Computed values

GaAlInN$_3$ (No. 25), 2 + 2 superlattice
functional: PBE
mass per unit volume: 5.559 g/cm3
average nearest-neighbour interatomic distance: 1.967 angstrom
lattice parameter a: 3.279 angstrom
lattice constant b: 9.898 angstrom
cell parameter along the c axis: 9.334 angstrom
average distance from Ga to its 4 nearest neighbors: 1.974 angstrom

MnCdO$_2$ (No. 156)
functional: PBE
remark: not the ground state; doubtful: it includes the strain energy of another functional's geometry
E$_{form}$: -1.1 eV/atom

NiPdGeSi (No. 25)
functional: SevenNet-0 (machine-learned potential)
cell volume per atom: 14 A^3/atom

GeSe2, sheet, two layers, parallel, Se over Se
functional: r2SCAN+D3(BJ)
CBM depth below vacuum: 5.7 eV

layered hexagonal ScN
functional: PBE
hole effective mass (harmonic mean over directions): 0.341 m0

TiNb$_2$CN$_2$ (No. 6)
functional: PBEsol
E$_{form}$: -1.0 eV/atom

SnHfSrBaO$_6$ (No. 166), 2 + 2 superlattice
functional: PBE
m$_e$*: 0.36 m0

TiCuNiAl (P4mm)
functional: PBE
mass per unit volume: 6.104 g/cm3
average nearest-neighbour interatomic distance: 2.544 angstrom
lattice parameter a: 2.889 angstrom
cell parameter along the c axis: 6.423 angstrom
average distance from Cu to its 14 nearest neighbors: 2.796 angstrom

TaS$_2$, 2D sheet, two layers, parallel, S over S
functional: rev-vdW-DF2
vacuum work function: 5.3 eV

PbSiC$_2$ (No. 186)
functional: HSE06@PBE
calculated energy gap: 1.1 eV

NiAuMg2 (P4/mmm)
functional: PBEsol
remark: doubtful: it includes the strain energy of another functional's geometry
E$_{form}$: -0.3 eV/atom

MoHfCN (No. 164), 2 + 2 superlattice
functional: PET-OMAD-S (machine-learned potential)
elastic stiffness constant C$_{44}$: 166.0 GPa
VRH Poisson's ratio: 0.265
polycrystalline longitudinal sound velocity: 6.539 km s⁻¹
polycrystalline shear wave velocity: 3.700 km s⁻¹
Debye temperature (elastic): 548.8 K